Simulation summary

- Na2Lu2B2TeO10 (P21/c): DFT (r2SCAN) B–O nearest-neighbor distance 1.35 Å, Te–O nearest-neighbor distance 1.90 Å, Lu–O nearest-neighbor distance 2.15 Å, Na–O nearest-neighbor distance 2.32 Å
- Ta2NbRuPt2 (Pmma): DFT (r2SCAN) Ta–Ru nearest-neighbor distance 2.67 Å, Nb–Ru nearest-neighbor distance 2.79 Å, Ta–Pt nearest-neighbor distance 2.82 Å
- CaPbTeO6 (P312): DFT (r2SCAN) Te–O nearest-neighbor distance 1.94 Å, Pb–O nearest-neighbor distance 2.17 Å, Ca–O nearest-neighbor distance 2.41 Å
- Bi3Ni4Sb5Y4 (P-4m2): DFT (r2SCAN) Ni–Sb nearest-neighbor distance 2.55 Å, Y–Ni nearest-neighbor distance 3.09 Å, first-neighbor distance r(Bi–Bi) 3.11 Å, Bi–Sb nearest-neighbor distance 3.11 Å
- RbMnIO6 (P312): DFT (r2SCAN) I–O nearest-neighbor distance 1.89 Å, Mn–O nearest-neighbor distance 1.90 Å, Rb–O nearest-neighbor distance 2.88 Å
- barium tellurate (I4_1/a): DFT (r2SCAN) Te–O nearest-neighbor distance 1.82 Å, Ba–O nearest-neighbor distance 2.75 Å
- Ge2LaMgZn (I-4m2): DFT (r2SCAN) first-neighbor distance r(Ge–Ge) 2.60 Å, Mg–Ge nearest-neighbor distance 2.66 Å, Zn–Ge nearest-neighbor distance 2.66 Å, La–Ge nearest-neighbor distance 3.28 Å
- Cu2Fe2Ge4O13 (P21/m): r²SCAN+U Ge–O nearest-neighbor distance 1.71 Å, Cu–O nearest-neighbor distance 1.93 Å, Fe–O nearest-neighbor distance 1.97 Å
- FeGeOTe (Pbcm): r²SCAN+rVV10 Ge–O nearest-neighbor distance 1.99 Å, Fe–O nearest-neighbor distance 2.04 Å, Ge–Te nearest-neighbor distance 2.79 Å
- AlO6PdSr2 (I4/m): DFT (r2SCAN) Al–O nearest-neighbor distance 1.89 Å, Pd–O nearest-neighbor distance 1.97 Å, Sr–O nearest-neighbor distance 2.60 Å
- NbRb3S8Y3 (R-3m): r²SCAN+rVV10 Nb–S nearest-neighbor distance 2.55 Å, Y–S nearest-neighbor distance 2.72 Å, Rb–S nearest-neighbor distance 3.27 Å
- Ti5Pd6Al (Cmmm): DFT (r2SCAN) Pd–Al nearest-neighbor distance 2.68 Å, Ti–Pd nearest-neighbor distance 2.72 Å
- Cs2NaAmI6 (Fm-3m): r²SCAN+rVV10 Am–I nearest-neighbor distance 3.05 Å, Na–I nearest-neighbor distance 3.06 Å, Cs–I nearest-neighbor distance 4.32 Å
- Ga5Sc4Ti (P4/mmm): DFT (r2SCAN) Ti–Ga nearest-neighbor distance 2.75 Å, Sc–Ga nearest-neighbor distance 2.89 Å
- CaFeC (P4/nmm): r²SCAN+rVV10 Fe–C nearest-neighbor distance 1.93 Å, Ca–C nearest-neighbor distance 2.87 Å
- ZrCuSiAs-type AsLaMnO: DFT (r2SCAN) La–O nearest-neighbor distance 2.38 Å, Mn–As nearest-neighbor distance 2.55 Å